DFT results

| Formula | Theory | Remark | Result |
|---|---|---|---|
| reaction of SiH4* with Cl* to form SiH3* and HCl* on Si-terminated C49-TiSi2(021) (cell with a < c < b) | rev-vdW-DF2 | DFT didn't follow the whole path | Si-H distance in the transition state (breaking bond) 2.18 Å; H-Cl distance in the transition state (forming bond) 1.64 Å; magnitude of the transition state's imaginary frequency (rigid slab) 762 cm-1; net Bader charge on the adsorbate in the transition state -0.52 e; zero-point correction to the forward barrier -0.13 eV |
| reaction Si2H6* + Cl* → SiH3SiH2* + HCl* on Si-terminated ZrSi2(021) (axes c < a < b) | rev-vdW-DF2 | - | Si-H distance in the transition state (breaking bond) 1.99 Å; H-Cl distance in the transition state (forming bond) 1.51 Å; magnitude of the transition state's imaginary frequency (rigid slab) 702 cm-1; net Bader charge on the adsorbate in the transition state -0.42 e; zero-point correction to the forward barrier -0.13 eV |
| dissociation of adsorbed SiH3OH into adsorbed SiH2OH and adsorbed H on the Ru/Si-terminated (110) surface of CsCl-type RuSi | rev-vdW-DF2 | it probably has a faster way to split | Si-H distance in the transition state (breaking bond) 3.27 Å; magnitude of the transition state's imaginary frequency (rigid slab) 471 cm-1; net Bader charge on the adsorbate in the transition state 0.07 e; zero-point correction to the forward barrier -0.07 eV |
| surface reaction SiHF3* → SiF3* + H* on the Si-terminated MnP-type RhSi(011) surface (axes b < a < c) | rev-vdW-DF2 | the saddle is mainly another motion than the bond's breaking | Si-H distance in the transition state (breaking bond) 1.52 Å; magnitude of the transition state's imaginary frequency (rigid slab) 30 cm-1; net Bader charge on the adsorbate in the transition state -0.07 e; zero-point correction to the forward barrier -0.01 eV |
| the reaction SiH3F* → SiH2F* + H* on Si-terminated CoSi2(111) | rev-vdW-DF2 | - | Si-H distance in the transition state (breaking bond) 1.70 Å; magnitude of the transition state's imaginary frequency (rigid slab) 238 cm-1; net Bader charge on the adsorbate in the transition state -0.22 e; zero-point correction to the forward barrier -0.05 eV |
| SiH2N(C(CH3)(NCH3))(CH3)* + H* formation from SiH3N(C(CH3)(NCH3))(CH3)* on a (10-15)-oriented Ru surface | rev-vdW-DF2 | it probably has a faster way to split | Si-H distance in the transition state (breaking bond) 2.26 Å; magnitude of the transition state's imaginary frequency (rigid slab) 311 cm-1; net Bader charge on the adsorbate in the transition state -0.40 e |
| SiH3N(C(CH3)(NCH(CH3)2))(CH(CH3)2)* → SiH2N(C(CH3)(NCH(CH3)2))(CH(CH3)2)* + H* on the Ni-terminated δ-Ni2Si(100) surface (axes b < a < c) | rev-vdW-DF2 | it probably has a faster way to split | Si-H distance in the transition state (breaking bond) 2.13 Å; magnitude of the transition state's imaginary frequency (rigid slab) 263 cm-1; net Bader charge on the adsorbate in the transition state -0.02 e |
| the reaction cyclo[C(CF3)CHC(CF3)OSiHO]* → cyclo[C(CF3)CHC(CF3)OSiO]* + H* on Ir(211) | rev-vdW-DF2 | the saddle is mainly another motion than the bond's breaking | Si-H distance in the transition state (breaking bond) 1.51 Å; magnitude of the transition state's imaginary frequency (rigid slab) 139 cm-1; net Bader charge on the adsorbate in the transition state 0.11 e; zero-point correction to the forward barrier -0.05 eV |